Simulation summary

Compound	Symmetry	Functional	Remark	Mixing energy relative to KF and RbF in the Fm-3m structure [meV per atom]
Rb2KF3	C2/c	HSEsol	doubtful: it includes the strain energy of another functional's geometry	5.922